Simulation summary

m-HfO2, lutetium substitutional on hafnium paired with an aluminum substitutional on hafnium (LuHf–AlHf), charge -2 / r2SCAN meta-GGA (remark: such values missed their lab check) / initial-state O 1s binding-energy shift from the perfect crystal (one atom 0.8 Å from the defect's centre): -1.07 eV / initial-state O 1s binding-energy shift from the perfect crystal (one atom 2.2 Å from the defect's centre): -0.57 eV / initial-state O 1s binding-energy shift from the perfect crystal (one atom 2.4 Å from the defect's centre, the lower in value of 2 sorts there): -0.62 eV / initial-state O 1s binding-energy shift from the perfect crystal (one atom 2.4 Å from the defect's centre, the higher in value of 2 sorts there): -0.55 eV / initial-state O 1s binding-energy shift from the perfect crystal (one atom 3.0 Å from the defect's centre, the lower in value of 2 sorts there): -0.73 eV / initial-state O 1s binding-energy shift from the perfect crystal (one atom 3.0 Å from the defect's centre, the higher in value of 2 sorts there): -0.46 eV
beta-Ga2O3 [C2/m, no. 12], nitrogen substitutional on oxygen paired with a magnesium substitutional on gallium (NO–MgGa), charge 0, on the O site with 3 Ga at 1.84 to 1.94 Å and the Ga site with 6 O at 1.94 to 2.07 Å / r2SCAN meta-GGA (remark: such values missed their lab check) / initial-state O 1s binding-energy shift from the perfect crystal (mean over 2 atoms 2.2 Å from the defect's centre, the lower in value of 2 sorts there): -0.43 eV / initial-state O 1s binding-energy shift from the perfect crystal (one atom 2.2 Å from the defect's centre, the higher in value of 2 sorts there): 2.68 eV / initial-state O 1s binding-energy shift from the perfect crystal (mean over 2 atoms 2.4 Å from the defect's centre): -0.69 eV / initial-state O 1s binding-energy shift from the perfect crystal (one atom 3.0 Å from the defect's centre): -0.58 eV / initial-state O 1s binding-energy shift from the perfect crystal (mean over 2 atoms 3.7 Å from the defect's centre): 0.01 eV
monoclinic ZrO2, hydrogen interstitial paired with an yttrium substitutional on zirconium (H_i–Y_Zr), charge 0 / r2SCAN meta-GGA (remark: such values missed their lab check) / initial-state O 1s binding-energy shift from the perfect crystal (one atom 5.1 Å from the defect's centre): 0.18 eV
ordered Hf0.5Zr0.5O2 [Pc, no. 7], strontium substitutional on hafnium paired with a nitrogen substitutional on oxygen (SrHf–NO), polar orthorhombic phase, Hf and Zr in alternate (001) planes, charge +1, on the O site with 2 Hf at 2.04 to 2.13 Å and 1 Zr at 2.17 Å / r2SCAN meta-GGA (remark: such values missed their lab check) / initial-state O 1s binding-energy shift from the perfect crystal (one atom 1.9 Å from the defect's centre): 2.26 eV / initial-state O 1s binding-energy shift from the perfect crystal (one atom 2.6 Å from the defect's centre): 2.49 eV / initial-state O 1s binding-energy shift from the perfect crystal (one atom 2.8 Å from the defect's centre, the lower in value of 2 sorts there): -0.29 eV / initial-state O 1s binding-energy shift from the perfect crystal (one atom 2.8 Å from the defect's centre, the higher in value of 2 sorts there): 0.34 eV / initial-state O 1s binding-energy shift from the perfect crystal (one atom 2.9 Å from the defect's centre): 0.38 eV / initial-state O 1s binding-energy shift from the perfect crystal (one atom 3.0 Å from the defect's centre): -0.16 eV